PbSn3Nb4O12F4 in P2/c, (41-1) surface; r2SCAN+rVV10; surface energy 0.8 J/m2
Al4In2O9 in P-3c1; hybrid DFT (HSE06); computed Eg 5.1 eV
Hf15WC16 in Im-3m; DFT (r2SCAN); density ρ 12.87 g cm⁻³; energy relative to the most stable decomposition products 10 meV per atom; cohesive energy 8.06 eV/atom; total DOS at the Fermi energy 0.15 per eV per atom
Ac3GeS2 in Immm; DFT (r2SCAN); rigidity modulus 38 GPa; elastic modulus (E) 95 GPa
Al2As2TeZn in Cc; DFT (r2SCAN); rigidity modulus 37 GPa; elastic modulus (E) 93 GPa
CoPt4 in I4/mmm; DFT (PBEsol); rigidity modulus 93 GPa; elastic modulus (E) 250 GPa
skutterudite Ir2S3Sn3 in R-3; an optimally tuned hybrid with spin-orbit coupling; computed Eg 1.3 eV
IrSn3Y5 in P63/mcm; DFT (r2SCAN); formation energy -0.9 eV/atom